[r²SCAN] (10-10)-oriented hexagonal In3 La3 Pt2 surface (P-62m), 6.7 Å thick film: computed band gap = 0.00 eV
[PBEsol] Ca4 Pd5 Zr1, slab cut parallel to the (110) plane, ~10 Å thick ({110} of the parent cubic lattice), outermost Ca replaced by La: computed band gap = 0.00 eV
[r²SCAN+SOC] Au5Ag6Ga (Immm): computed band gap = 0.00 eV
[r²SCAN+SOC] Ca2Ag (Pnma), (110) surface, 7.1 Å film: computed band gap = 0.00 eV
[r²SCAN] CaP3, (110) film, about 11 Å thick: computed band gap = 0.00 eV
[r²SCAN] Be3CdS4 (P-43m): computed band gap = 3.67 eV
[WC] tetragonal Al1 B1 Nb4 (P4/mcc): computed band gap = 0.00 eV
[HSE06] (110)-oriented C49 TiSi2 surface, 10.2 Å thick film: computed band gap = 0.00 eV; vs observed: bulk TiSi2 (C49, Cmcm): band gap 0 eV (metallic, no gap)
[r²SCAN] Hf2 Zn3, slab cut parallel to the (001) plane, approximately 8 Å thick: computed band gap = 0.00 eV
[r²SCAN+SOC] (100)-oriented tetragonal Nb1 Ta7 surface (I4/mmm), 4.6 Å thick film: computed band gap = 0.00 eV
[DD-RSH-CAM] tetragonal As1 Au1 O4 (I-4): computed band gap = 5.02 eV
[r²SCAN+SOC] hexagonal C2 Hf4 In1 Sb1 (P-6m2): computed band gap = 0.00 eV
[r²SCAN+SOC] hexagonal Ba1 Sb1 Tl1 (P63mc): computed band gap = 0.79 eV
[r²SCAN] orthorhombic B4 Fe3 (Immm): computed band gap = 0.00 eV
[HSEsol] tetragonal Co4 Ge4 Sc1 Sn2 (I-42m): computed band gap = 0.00 eV
[HSE06] Sc5As4Se (Immm), (010) surface, 5.4 Å film: computed band gap = 0.00 eV
[HSE06] (101)-oriented tetragonal Au1 In4 Ni1 surface (P4/mmm), 11.0 Å thick film: computed band gap = 0.00 eV
[HISS+SOC] (100)-oriented tetragonal Bi1 Hf1 Mg1 surface (P4/nmm), 8.7 Å thick film: computed band gap = 0.00 eV
[HISS] tetragonal N1 Ta1 W1 (P4/nmm): computed band gap = 0.00 eV
[r²SCAN] tetragonal As4 Au4 Bi1 Pd4 Sb3 Sr4 (I4mm): computed band gap = 0.00 eV
[HSE06] (100)-oriented tetragonal Ge2 Sc1 Y2 surface (P4/mbm), 14.5 Å thick film: computed band gap = 0.00 eV
[MS0] (0001)-oriented rhombohedral Bi1 La1 O3 surface (R-3), 9.9 Å thick film: computed band gap = 1.59 eV
[HSE06+D3] orthorhombic Hg1 Se1 (Pnma), isolated sheet, number of layers: 2: computed band gap = 1.37 eV; vs observed: bulk Hg1 Se1 (F-43m): band gap 0.0 eV (zero-gap material)
[HSE06] (001)-oriented cubic F6 Na1 Rh1 surface (Fm-3m), 12.5 Å thick film (remark: doubtful): computed band gap = 1.37 eV
[HSEsol] La2PAs (R-3m), (11-20) surface, 8.5 Å film: computed band gap = 0.61 eV
[HSE06] tetragonal Au4 Mg3 Zn1 (P4/mmm): computed band gap = 0.00 eV
[LDA] Cd2HgS2Se (Cmc21), (100) surface, 12.6 Å film: computed band gap = 0.94 eV
[HSE06] trigonal Ba1 Ga2 Pd2 Y1 (P-3m1): computed band gap = 0.00 eV
[HISS] rhombohedral Ga2 I6 Sn1 (R3), isolated sheet, number of layers: 4: computed band gap = 3.01 eV
[AM05] hexagonal Bi2 Sn1 Zr6 (P-62m): computed band gap = 0.00 eV
[HSE06] (100)-oriented tetragonal Ba1 Cu1 Si1 surface (P4/nmm), 8.3 Å thick film: computed band gap = 0.00 eV
[HSE06] (010)-oriented monoclinic Ba1 Ga1 Sb3 Sn1 surface (P21/m), 6.7 Å thick film: computed band gap = 0.00 eV